Within RPBE on rescaled r2SCAN geometries, the Mn-O pair (Mn on Rh's site and interstitial O) in Rh [No. 225] (108-site supercell, pair separation 3.18 Å, 2 common host neighbors, O coordinated by 4 Rh) (remark: not checked against measurements) is found to have an Eb (positive if bound) of -0.005 eV.

Within rev-vdW-DF2, CH3CH2C(O)CHCCCH* on Ir(100) (remark: this method missed its lab check) is found to have a formation energy relative to CH4(g), H2O(g) and H2(g) of 5.99 eV.

the formation of SiH3SiH2* and H* from Si2H6* on the Ni/Si-terminated NiSi(111) slab with PF3 preadsorbed at a surface density of 2.6 nm⁻² (in-plane cell area 1.16 nm²) was studied in r2SCAN+rVV10//rev-vdW-DF2 (remark: not checked against measurements), where its energy change of the surface reaction, each species adsorbed on its own equals -1.53 eV.

gaseous Te(OMe) (name: methoxotellurium) was studied in binary-encounter-Bethe (BEB) theory on G0W0 levels//ωB97X-D3(BJ) (remark: not checked against measurements), where its electron energy at which the ionization cross section peaks equals 65 eV.

Within r2SCAN ΔSCF on r2SCAN+rVV10 geometries, an O atom (bonded to C, and to Hf of the surface) of intact adsorbed Mo(CO)6 on clean monoclinic HfO2(001) slab (0.95 nm⁻² coverage) (remark: its lab check passed, but had no case like this; the surface is metastable, as it has a lower form; a bond of the surface opens) is found to have an O 1s binding energy (referenced to the vacuum level of the adsorbate-free surface, calibrated to one measured line) of 538.53 eV, an O 1s binding energy shift relative to the substrate peak of 2.49 eV, an O 1s initial-state shift vs. the substrate line of 2.12 eV and a final-state contribution to the O 1s core-level shift relative to the substrate peak of 0.37 eV.

Adsorbed atomic Si on the (110) surface of Mo [No. 229] (unreconstructed vicinal (5 4 -1) surface, steps along [1-11], 11.5 Å terraces, one Si per 8.1 Å of step, Si at the step bonded to 2 step-foot, 1 terrace and 1 step-edge Mo) was studied in PBEsol (remark: converged only to about 0.04 eV), where its work function minus that of the bare surface equals 0.09 eV.

Within a collision-limit estimate on ωB97M(2)//PBE0-D3(BJ) with Lindemann falloff, the gas-phase reaction CF2C(OH)CHC(CF3)OH → CF3C(O)CHC(CF2)OH + H (remark: not checked against measurements) is found to have a common logarithm of an upper bound to k in s⁻¹ at 300 °C, N2 bath gas at 100 Pa of -10.2.

Within TASK, B_Si near the Si4O5N2/Si(001) interface (at a depth of 1.1 Å in the Si from interface 1) (remark: one site in one model; a metastable level in HSE06; the same calculation in HSE06 missed its lab check) is found to have an E(+1/0) − EV, with EV of Si of 0.54 eV and an E(0/-1) − EV, with EV of Si of 0.13 eV.